Calculated properties

Task: estimate the DFT-PBEsol result for randomly placed C atoms on N sites in Mo2N [I41/amd] (3.1 per 100 lattice sites, or 9% of the N sites) (remark: the perfect host distorts too; even the perfect host changes shape in PBEsol, so it may not keep this structure).
Answer: RMS atomic displacement from lattice sites 0.09 Å and largest principal strain against the perfect crystal at equal volume (in any cell, uncertain by up to 2 points) 0.7 %

Task: estimate the DFT-PBEsol result for randomly placed Si atoms on Ti sites in titanium nitride [No. 225] (c = 2.9/100 per lattice site, or 6% relative to Ti sites only).
Answer: RMS atomic displacement from lattice sites 0.07 Å and largest principal strain against the perfect crystal at equal volume (in any cell, uncertain by up to 2 points) 0.2 %

Q: What does DFT-PBEsol give for randomly placed Ta vacancies in ditantalum nitride [No. 164] (c = 3.0/100 per lattice site, or 5% relative to Ta sites only)?
A: The RMS atomic displacement from lattice sites is 0.05 Å and the largest principal strain against the perfect crystal at equal volume (in any cell, uncertain by up to 2 points) is 0.6 %.

Task: estimate the DFT-PBEsol result for randomly placed interstitial N atoms in titanium disilicide [No. 70] (c = 6.2/100 per lattice site).
Answer: RMS atomic displacement from lattice sites 0.16 Å, largest principal strain against the perfect crystal at equal volume (in any cell, uncertain by up to 2 points) 2.5 %, average number of silicon atoms coordinating an interstitial 2 and average number of titanium atoms coordinating an interstitial 1.2

Task: estimate the DFT-PBEsol result for randomly placed C atoms on Si sites in tungsten disilicide [No. 139] (c = 3.2/100 per lattice site, or 5% relative to Si sites only) (remark: many defects may have changed form on relaxing).
Answer: RMS atomic displacement from lattice sites 0.13 Å and largest principal strain against the perfect crystal at equal volume (in any cell, uncertain by up to 2 points) 0.9 %

Q: What does DFT-PBEsol give for antisite disorder in molybdenum disilicide [No. 139] (chemical long-range order 0.76 on a scale from 0 for random to 1 for ordered)?
A: The RMS atomic displacement from lattice sites is 0.28 Å and the largest principal strain against the perfect crystal at equal volume (in any cell, uncertain by up to 2 points) is 2.0 %.